DFT results

r2SCAN+rVV10 predicts that the cubic SrHg(111)/trigonal Hf2N2S(0001) interface has a shortest distance across of 2.49 Å and an interface dipole of -1.17 eV.

r2SCAN+rVV10 predicts that the L10 NbIr(100)/trigonal La2O3(0001) interface, fit 3 has a shortest distance across of 2.10 Å and an interface dipole of 2.07 eV.

r2SCAN+rVV10 gives Fm-3m BaF2(110) on Ia-3d Y3Al5O12(110) a shortest distance across of 1.78 Å.

r2SCAN+rVV10 predicts that the tetragonal MoSi2(001)/cubic PtP2(110) interface has a shortest distance across of 2.25 Å and an interface dipole of -0.447 eV.